First-principles data

| Compound | Space group | System | Functional | V/N [Å^3/atom] |
|---|---|---|---|---|
| hexagonal SSeTi2 | P-6m2, hexagonal | (1,1) superlattice | DFT-LDA | 15.0 |
| monoclinic magnesium tin nitride (MgSnN2) | Cm, monoclinic | - | GGA-PBEsol | 14.0 |
| orthorhombic MoPdPt | Cmme, orthorhombic | (2,2) superlattice | GGA-PBEsol | 14.8 |
| tetragonal AlCu2InV2 | P4mm, tetragonal | (1,1) superlattice | r²SCAN | 14.3 |